DFT results

orthorhombic NbNaKOF5 (Pna2_1) was studied in DFT (r2SCAN), where its electric field gradient Vzz at O equals -4.57 ×10²¹ V/m², its EFG asymmetry (O) equals 0.14, its modulus of the oxygen nuclear quadrupole coupling e²Qq/h equals 2.83 MHz and its highest nuclear quadrupole resonance frequency of oxygen equals 0.845 MHz. monoclinic CoRb2Br2F2 (C2/m) was studied in r2SCAN+U+rVV10, where its electric field gradient Vzz at Rb equals -0.63 ×10²¹ V/m², its EFG asymmetry (Rb) equals 0.90, its modulus of the rubidium nuclear quadrupole coupling e²Qq/h equals 2.03 MHz, its highest nuclear quadrupole resonance frequency of rubidium equals 1.14 MHz, its electric field gradient Vzz at Co equals 10.0 ×10²¹ V/m² and its EFG asymmetry (Co) equals 0.26. triclinic Zn3Au6Ca (P1) was studied in DFT (r2SCAN), where its electric field gradient Vzz at Ca equals 1.49 ×10²¹ V/m², its EFG asymmetry (Ca) equals 0.11, its modulus of the calcium nuclear quadrupole coupling e²Qq/h equals 1.47 MHz and its highest nuclear quadrupole resonance frequency of calcium equals 0.314 MHz. Cs3SnGe2Br9 (P-3m1) was studied in r2SCAN+rVV10, where its electric field gradient Vzz at Sn equals -0.165 ×10²¹ V/m², its EFG asymmetry (Sn) equals 0.00, its electric field gradient Vzz at Ge equals -0.038 ×10²¹ V/m², its EFG asymmetry (Ge) equals 0.00, its modulus of the germanium nuclear quadrupole coupling e²Qq/h equals 0.180 MHz and its highest nuclear quadrupole resonance frequency of germanium equals 0.030 MHz.